Computed values

Co2Ni5Pd4 (space group C2/m) was studied in PBEsol+DMFT, where its largest lasting moment of a d shell in the paramagnet equals 1.660 μB, its largest instantaneous moment of a d shell equals 1.906 μB and its mass enhancement of the quasiparticles equals 3.826.
Within HSE06 hybrid DFT, Si substituting for As (site 2 of 5) in Ga2Al4As5Sb (space group Cm) (1 in 15) is found to have a theoretical gap between filled and empty levels of 0.000 eV.
The neutral calcium vacancy in CaMoO4 (space group I41/amd) (relative to the pure elements, supercell of 48 atoms) was studied in HSE06 hybrid DFT (remark: doubtful: it includes the strain energy of another functional's geometry), where its formation energy equals 12.84 eV.
Within WC, Mo4V (001) (space group C2/m) (10.7 Å slab) is found to have a density of states within about 0.2 eV of the Fermi level of 0.768 states/eV per atom.
Within HSE06 hybrid DFT, bismuth substituting for tellurium (site 1 of 3) in ordered MoVS2.5Te1.5 (space group P3m1) (1 out of 9) (remark: doubtful: it includes the strain energy of another functional's geometry) is found to have a substitution energy of 1.16 eV.
Within rev-vdW-DF2, AgPdSn4 (101) (space group P4/mmm) (3.8 Å slab) (remark: doubtful: it includes the strain energy of another functional's geometry) is found to have a surface energy of 0.58 J/m2.
Bi2MgNi2Zr (110) (space group I-42d) (10.9 Å slab) was studied in r2SCAN meta-GGA, where its mean distance to the nearest neighbour equals 2.603 Å, its distance between the film's outermost nuclei equals 9.244 Å and its shortest distance between two atoms equals 2.433 Å.
Within r2SCAN meta-GGA, a neutral Sr-on-K antisite (site 1 of 2) in K2SrSnCl6 (space group R3) (30-atom cell) is found to have a net spin moment of the cell of 1 μB and a largest spin moment on one atom of 0.373 μB.
Fe2Ir (001) (space group Cmcm) (4.0 Å slab) was studied in SevenNet-0 (machine-learned potential) (remark: not the ground state), where its surface energy equals 1.73 J/m2.
Within r2SCAN+SOC, AgCa5Pd4 (110) (space group P4/mmm) (5.0 Å slab) is found to have a density of states within about 0.2 eV of the Fermi level of 0.386 states/eV per atom.
A (001) film of Fe2PdNi6 (about 7 Å thick (on the ordered crystal's own axes)) was studied in DFT (PBEsol), where its net magnetic moment equals 1.13 μB/atom.
Indium substituting for cadmium in Cd2CuGaTe4 (space group I-42m) (1 out of 8) was studied in DFT (PBEsol), where its substitution energy equals 0.76 eV.
A neutral fluorine interstitial defect in B2PSb (space group R3m) (supercell size: 32 atoms) was studied in WC (remark: doubtful: the moment doesn't fit the electron count, so bands are partly filled on this k-mesh), where its net spin moment of the cell equals 0.636 μB and its largest spin moment on one atom equals 0.175 μB.
Neutral antisite carbon on the nickel sublattice in AgCCa2Ni (space group P4/mmm) (supercell size: 30 atoms) was studied in HISS, where its density of states within about 0.4 eV of the Fermi level equals 0.289 states/eV per atom.
Within r2SCAN meta-GGA, a (10-11) film of SnV (thickness of about 8 Å, with substitution of the outermost Sn by In) (remark: doubtful) is found to have a density of states within about 0.2 eV of the Fermi level of 0.661 states/eV per atom, a spin polarisation near the Fermi level of 1.04 % and a largest spin moment on one atom of 2.366 μB.
Within DFT (PBEsol), sulfur substituting for oxygen (site 1 of 3) in IrO5Y (space group C2/c) (1 out of 20) is found to have a substitution energy of 2.09 eV.
Within PBEsol+D3(BJ), the (100) surface of AgCu2Al (space group Pmmn) (8.6 Å film) (remark: doubtful: it includes the strain energy of another functional's geometry) is found to have a surface energy of 2.11 J/m2.
Within r2SCAN+rVV10, CoNbSi (001) (space group P4/nmm) (18.5 Å slab) (remark: doubtful: it includes the strain energy of another functional's geometry) is found to have a surface energy of 2.82 J/m2.
AlCuMo2Ru4 (11-20) (space group R-3m) (8.5 Å slab) was studied in r2SCAN meta-GGA, where its work function equals 4.82 eV.
Within DFT-LDA, the neutral selenium vacancy (site 2 of 2) in Pb6S2Se3Te (space group P-1) (relative to the pure elements, supercell of 36 atoms) (remark: doubtful: it includes the strain energy of another functional's geometry) is found to have a formation energy of 2.38 eV.
Co7IrNi2 (100) (space group C2/m) (6.2 Å slab) was studied in PET-OMat-S (machine-learned potential), where its surface energy equals 2.52 J/m2.
The (110) surface of Mg4Rh5Zn (space group P4/mmm) (6.5 Å film) was studied in DFT (PBEsol) (remark: doubtful), where its density of states within about 0.2 eV of the Fermi level equals 1.102 states/eV per atom.
Within DFT (PBEsol), GdOPZn (11-20) (space group R-3m) (3.9 Å slab) is found to have an electron affinity of 3.12 eV.
Ruthenium substituting for cadmium in orthorhombic Cd2O4Sn (1 out of 8) was studied in DFT (PBEsol) (remark: doubtful: the moment doesn't fit the electron count, so bands are partly filled on this k-mesh), where its theoretical widest gap near the Fermi level equals 0.590 eV and its theoretical gap between filled and empty levels equals 0.000 eV.
Ba3Ge4Pd2 (space group C2/m) was studied in HSE06 hybrid DFT, where its density of states within about 0.2 eV of the Fermi level equals 0.397 states/eV per atom.
Bromine substituting for sulfur (3-fold site) in CuHfS3Tl (space group Cmcm) (1 out of 18) was studied in SCAN+rVV10 (remark: doubtful), where its net spin moment of the cell equals 0.332 μB and its largest spin moment on one atom equals 0.070 μB.
A neutral Pd vacancy (site 2 of 4) in FePd9Ag2 (space group P4/mmm) (24-atom cell, from the pure elements) was studied in DFT (PBEsol), where its formation energy equals 1.25 eV.
Within AM05, BiIn (11-20) (space group P-6m2) (5.1 Å slab) (remark: doubtful: it includes the strain energy of another functional's geometry) is found to have a surface energy of 0.37 J/m2.
Ga2TeSe4 (space group I4/m) was studied in HSE06 hybrid DFT, where its formation energy equals -0.51 eV/atom.
Within DFT-LDA, D019 WCo3 (space group P63/mmc) is found to have a density of states within about 0.4 eV of the Fermi level of 0.877 states/eV per atom, a spin polarisation near the Fermi level of -2.77 % and a largest spin moment on one atom of 0.151 μB.
Within HSE03, MgSn4Te5 (11-20) (space group R-3m) (6.6 Å slab) is found to have an ionization energy of 4.65 eV.
Within PET-MAD-S 1.6 (machine-learned potential), ordered GeMgSe1.5Te0.5 (space group Cm) is found to have a bulk modulus of 42 GPa.